Computed values

| formula | space group | functional | result |
|---|---|---|---|
| Sc2Br4ICl | Cm | DFT (LDA) | lowest zone-center optical phonon frequency (negative if imaginary) 51.52 cm⁻¹ |
| Rh2Sb | Fm-3m | DFT (r2SCAN) | length of lattice vector a 5.994 angstrom; volumetric mass density 10.10 g/cm³; avg. NN distance r_NN 2.596 angstrom |